First-principles data

Calculations on the (100) surface of Cu2GaAsSe4 (I-42m) (5.7 Å film) with PET-OMat-S (machine-learned potential) yield a surface formation energy of 0.46 J m-2.
Calculations on the KNa4I5 (100) surface (Immm) (4.6 Å film) with HSE06 hybrid DFT yield a surface formation energy of 0.16 J m-2.
With DFT (PBEsol), we obtain for the post-perovskite CaIrO3 (110) surface (9.0 Å film) a surface formation energy of 1.60 J m-2.
With DFT (PBEsol), we obtain for the (110) surface of Y3Ru2Au (P4/mmm) (9.6 Å film) a surface formation energy of 1.50 J m-2.
Calculations on the Sr2MnO3Cl (100) surface (P4/nmm) (5.8 Å film) with r2SCAN meta-GGA yield a surface formation energy of 0.96 J m-2.
Calculations on the (100) surface of LaIrAuAl5 (Imm2) (10.3 Å film) with BLYP (remark: doubtful: it includes the strain energy of another functional's geometry) yield a surface formation energy of 0.91 J m-2.
Calculations on the RuZn3 (100) surface (I4/mmm) (7.4 Å film) with r2SCAN meta-GGA yield a surface formation energy of 1.83 J m-2.
Calculations on the (100) surface of Sc2MoSi2 (P4/mbm) (13.3 Å film) with r2SCAN meta-GGA yield a surface formation energy of 2.34 J m-2.